Computed values

At the DFT (r2SCAN) level, S atom migration along the coincidence-matched Rh(111)/TiN(111) heterointerface with N-terminated TiN (lattices matched 16:13 by surface cells, in-plane rotation 13.9°, TiN lattice strained to fit by -0.4% and -0.4%) (remark: this method missed its lab check; an idealized interface) shows an energy of the substitutional S above the most stable state of S there of 0.00 eV and an energy of the pair of substitutional S and a vacancy on Rh sites above the most stable state of S there of 0.09 eV.